LAK on r2SCAN+rVV10 geometries run on 2H-MoTe2 (space group P63/mmc) with Sb replacing 2.08% of the Te atoms (5.4×10²⁰ cm⁻³), non-SOC calculation, bulk layered phase, ordered array of charge-neutral dopants, undoped lattice constants from r2SCAN+rVV10 (remark: not checked against measurements) finished: spectral weight kept by the unfolded band (at the Fermi surface) = 56 %, share of the band on Sb (at the Fermi surface) = 9.3 %, share of the band on the replaced atom before doping (at the Fermi surface) = 0.6 %
r²SCAN run on molybdenum monocarbide in P-6m2, no. 187, dissolved Rh, chemical potentials bounded by the elemental phases or spontaneous vacancy formation, competing compounds not considered (remark: not checked against measurements) finished: equilibrium activation energy of diffusion as an interstitial, from its most stable site (Mo-rich) = 8.18 eV, equilibrium activation energy of diffusion as an interstitial, from its most stable site (C-rich) = 8.61 eV